We ran r2SCAN+rVV10 on an AsC3F8N3(110) slab (C2/c, No. 15) and found that its specific surface energy is 0.11 J/m^2.
When the (112) facet of lanthanum palladium oxide (La4PdO8) (Cmmm, No. 65) is calculated with r2SCAN+U+rVV10, the specific surface energy is 1.03 J/m^2.
When the (10-10) facet of yttrium tungsten nitride (YWN2) (P63/mmc, No. 194) is calculated with r2SCAN meta-GGA, the specific surface energy is 0.85 J/m^2.
When the (10-10) facet of lanthanum beryllium aluminum sulfide (La3BeAlS7) (P63, No. 173) is calculated with r2SCAN meta-GGA, the specific surface energy is 0.70 J/m^2.